DFT results

Formula, Theory, Ir-F separation at the saddle point for the dissociating bond [angstrom], Magnitude of the TS imaginary frequency with the slab atoms held fixed [cm-1], net Bader charge of the adsorbate at the transition state [e], ΔZPE‡ (forward) [eV]
the reaction IrF4* → IrF3* + F* on Ir(111), rev-vdW-DF2, 2.14, 81, -0.95, -0.02